First-principles data

O2 Ra1 Zn1 in P3_121, no. 152 by DFT-r2SCAN => mean Bader atomic volume of radium 28.1 Å³, mean Bader atomic volume of zinc 11.5 Å³, mean Bader atomic volume of oxygen 15.7 Å³
Ta2Te3Se in P-6m2 by r2SCAN+rVV10 => mean Bader atomic volume of tantalum 15.6 Å³, mean Bader atomic volume of tellurium 32.5 Å³, mean Bader atomic volume of selenium 28.7 Å³
B1 La1 Se3 in Pna2_1, no. 33 by DFT-r2SCAN => mean Bader atomic volume of lanthanum 21.8 Å³, mean Bader atomic volume of boron 7.7 Å³, mean Bader atomic volume of selenium 30.7 Å³
Ir6 V1 W5 in Immm, no. 71 by DFT-r2SCAN => mean Bader atomic volume of vanadium 9.1 Å³, mean Bader atomic volume of tungsten 13.2 Å³, mean Bader atomic volume of iridium 16.9 Å³
F6 Fr1 Rb5 in C2/m, no. 12 by DFT-r2SCAN => mean Bader atomic volume of francium 38.7 Å³, mean Bader atomic volume of rubidium 26.6 Å³, mean Bader atomic volume of fluorine 18.4 Å³
As3 La10 Sn3 in P-62m, no. 189 by DFT-r2SCAN => mean Bader atomic volume of lanthanum 27.6 Å³, mean Bader atomic volume of tin 40.5 Å³, mean Bader atomic volume of arsenic 34.4 Å³
Cr1 Ir1 Pt2 in P4/mmm, no. 123 by DFT-r2SCAN => mean Bader atomic volume of chromium 9.2 Å³, mean Bader atomic volume of iridium 16.1 Å³, mean Bader atomic volume of platinum 16.2 Å³
Cu1 Pd6 Sn2 in P4_2/mnm, no. 136 by DFT-r2SCAN => mean Bader atomic volume of palladium 16.4 Å³, mean Bader atomic volume of copper 11.3 Å³, mean Bader atomic volume of tin 15.3 Å³
SrPd(SO4)2 in R-3 by DFT-r2SCAN => mean Bader atomic volume of strontium 16.9 Å³, mean Bader atomic volume of palladium 14.4 Å³, mean Bader atomic volume of sulfur 3.5 Å³, mean Bader atomic volume of oxygen 13.6 Å³
Cd1 Hg1 S2 in R-3m, no. 166 by r2SCAN+rVV10 => mean Bader atomic volume of mercury 32.5 Å³, mean Bader atomic volume of cadmium 16.9 Å³, mean Bader atomic volume of sulfur 27.2 Å³
Cr1 Mn3 O24 P6 in R3, no. 146 by r2SCAN+U => mean Bader atomic volume of manganese 6.5 Å³, mean Bader atomic volume of chromium 6.0 Å³, mean Bader atomic volume of phosphorus 2.8 Å³, mean Bader atomic volume of oxygen 14.6 Å³
Ga4 Sn1 Te7 in Pmn2_1, no. 31 by r2SCAN+rVV10 => mean Bader atomic volume of gallium 17.8 Å³, mean Bader atomic volume of tin 36.0 Å³, mean Bader atomic volume of tellurium 41.4 Å³